Computed values

crystal, space group, system, method, DOS near EF (about ±0.4 eV) [states/eV per atom]
ZrPd14Bi intermetallic, "P4/mmm, #123", "neutral Bi-on-Pd antisite defect (BiPd) (site 2 of 5), 32-atom simulation cell", PBEsol, 0.852
ordered ZrPdCuGa0.5Al0.5, "P-4m2, #115", "neutral Pd-on-Cu antisite defect (PdCu), 32-atom simulation cell", vdW-DF, 0.443